First-principles data

La2ScAlO6 (space group P4/mmm) (at 4.5 GPa) was studied in DFT (PBE), where its reciprocal of the direction-averaged inverse hole effective mass equals 0.765 mₑ.
Within DFT-LDA, NaBr (sodium bromide) (space group Fm-3m) (with the lattice vectors of AgBr) is found to have a reciprocal of the direction-averaged inverse hole effective mass of 0.855 mₑ.
Within r2SCAN meta-GGA, Al2GaInO6 (space group R3) (remark: doubtful) is found to have a reciprocal of the direction-averaged inverse hole effective mass of 1.806 mₑ.
SnZrPb2O6 (space group I4mm) was studied in DFT (PBE), where its reciprocal of the direction-averaged inverse hole effective mass equals 0.672 mₑ.
GeSi5N8 (space group Pm) was studied in AM05, where its reciprocal of the direction-averaged inverse hole effective mass equals 1.078 mₑ.
Al2CS (space group R3m) (-2.4% biaxial strain in the (0001) plane) was studied in PBE+D3 (remark: doubtful), where its reciprocal of the direction-averaged inverse hole effective mass equals 0.503 mₑ.
Within DFT (PBEsol), rutile tin dioxide (under 12 GPa) is found to have a reciprocal of the direction-averaged inverse hole effective mass of 1.317 mₑ.
ZrAl2PbO6 (space group P4/mmm) was studied in DFT (PBEsol) (remark: doubtful), where its reciprocal of the direction-averaged inverse hole effective mass equals 0.459 mₑ.
LaSb5O12 (space group R-3m) (-2.4% biaxial strain in the (0001) plane) was studied in revPBE (remark: doubtful), where its reciprocal of the direction-averaged inverse hole effective mass equals 1.742 mₑ.
Within DFT (PBEsol), Zn3MgS2Se2 (space group P3m1) (under uniaxial strain of +1% in the [1-100] direction) is found to have a reciprocal of the direction-averaged inverse hole effective mass of 0.416 mₑ, an energy difference ΔE with respect to the unstrained lattice of 0.433 meV atom⁻¹ and a uniaxial stress σ (positive in tension) of 0.727 GPa.
Within r²SCAN+D3(BJ), Al2Ga2InAs5 (space group Cm) (biaxially strained by +2% in the (001) plane) is found to have a reciprocal of the direction-averaged inverse hole effective mass of 0.160 mₑ.
Within DFT (PBE), Hf2ZrTiO8 (space group R3m) (at 8 GPa) is found to have a reciprocal of the direction-averaged inverse hole effective mass of 0.783 mₑ.
Within DFT (PBEsol), Al3InZn2O8 (space group R-3m) is found to have a reciprocal of the direction-averaged inverse hole effective mass of 1.764 mₑ.
Within DFT (PBEsol), ZrSi2O6 (space group C222) (under 4.5 GPa) (remark: doubtful) is found to have a reciprocal of the direction-averaged inverse hole effective mass of 1.829 mₑ.
orthorhombic lanthanum tantalate (+1.5% (001) biaxial strain, out-of-plane dimension fixed) was studied in DFT-LDA (remark: doubtful), where its reciprocal of the direction-averaged inverse hole effective mass equals 2.188 mₑ.
GeF2 (germanium difluoride) (space group Pnma) (biaxially strained by +0.75% in the (001) plane) was studied in DFT-LDA (remark: doubtful), where its reciprocal of the direction-averaged inverse hole effective mass equals 6.189 mₑ.
Within PBE+D3(BJ), ZnPb3O4 (space group P4mm) (+1% uniaxial strain along [100]) is found to have a reciprocal of the direction-averaged inverse hole effective mass of 1.961 mₑ, an energy difference ΔE with respect to the unstrained lattice of 0.059 meV atom⁻¹ and a uniaxial stress σ (positive in tension) of 0.083 GPa.
Within optB88-vdW, AlGa2InO6 (space group Cm) (remark: doubtful) is found to have a reciprocal of the direction-averaged inverse hole effective mass of 4.849 mₑ.
Within r2SCAN meta-GGA, KCaCO3F (space group P-6m2) (+1% biaxial strain in the (0001) plane) (remark: doubtful) is found to have a reciprocal of the direction-averaged inverse hole effective mass of 1.600 mₑ.
Within DFT (PBEsol), GeSiO4 (space group P21) (+1.5% uniaxial strain along [100]) is found to have a reciprocal of the direction-averaged inverse hole effective mass of 2.696 mₑ, an energy difference ΔE with respect to the unstrained lattice of 0.219 meV atom⁻¹ and a uniaxial stress σ (positive in tension) of 0.722 GPa.
Within DFT (PBE), FeSi-type ruthenium monosilicide (space group P213) (biaxially strained by -0.75% in the (110) plane) (remark: doubtful: the gap is so narrow that the bands may be inverted) is found to have a reciprocal of the direction-averaged inverse hole effective mass of 1.193 mₑ.
Within r2SCAN meta-GGA, AlInZnO4 (space group Imma) (sheared by +2.25% between the [100] and [001] axes) (remark: doubtful) is found to have a reciprocal of the direction-averaged inverse hole effective mass of 1.554 mₑ.
SnGeSiN4 (space group Pm) (+2% biaxial strain in the (001) plane) was studied in DFT (PBE) (remark: doubtful), where its reciprocal of the direction-averaged inverse hole effective mass equals 2.142 mₑ and its energy difference ΔE with respect to the unstrained lattice equals 8.607 meV atom⁻¹.
MgCdZn4S6 (space group R3m) (-1% biaxial strain in the (11-20) plane) was studied in DFT-LDA, where its reciprocal of the direction-averaged inverse hole effective mass equals 0.553 mₑ, its energy difference ΔE with respect to the unstrained lattice equals 1.698 meV atom⁻¹ and its average of the two in-plane principal stresses (tension taken as positive) equals -1.230 GPa.
Within DFT (PBEsol), hexagonal yttrium orthoaluminate (under uniaxial strain of -1.6% in the [1-100] direction) is found to have a reciprocal of the direction-averaged inverse hole effective mass of 1.173 mₑ, an energy difference ΔE with respect to the unstrained lattice of 1.736 meV atom⁻¹ and a uniaxial stress σ (positive in tension) of -2.876 GPa.
Within AM05, SnSiO4 (space group P63mc) (remark: doubtful) is found to have a reciprocal of the direction-averaged inverse hole effective mass of 2.344 mₑ.
Within DFT (PBE), La2Ti2O7 (lanthanum dititanate) (space group Fd-3m) (with the lattice vectors of La2Zr2O7) (remark: doubtful) is found to have a reciprocal of the direction-averaged inverse hole effective mass of 1.448 mₑ.
Within vdW-DF-cx, MgZnSn2O6 (space group R3) is found to have a reciprocal of the direction-averaged inverse hole effective mass of 2.288 mₑ.
alpha-tellurium dioxide (under uniaxial strain of -3.6% in the [110] direction) was studied in DFT (PBEsol) (remark: doubtful), where its reciprocal of the direction-averaged inverse hole effective mass equals 1.698 mₑ.
A 2D form of InTe (indium monotelluride) (in-plane ε_xx = ε_yy = +2%) was studied in GLLB-SC, where its reciprocal of the direction-averaged inverse hole effective mass equals 2.012 mₑ.
InGaO3 (space group R-3) (+0.5% biaxial strain in the (0001) plane) was studied in r2SCAN meta-GGA, where its reciprocal of the direction-averaged inverse hole effective mass equals 1.932 mₑ, its energy difference ΔE with respect to the unstrained lattice equals 0.617 meV atom⁻¹ and its average of the two in-plane principal stresses (tension taken as positive) equals 1.940 GPa.
SnMg4GeSi2O12 (space group P1) (biaxially strained by +1% in the (100) plane) was studied in DFT (PBEsol) (remark: doubtful), where its reciprocal of the direction-averaged inverse hole effective mass equals 4.059 mₑ.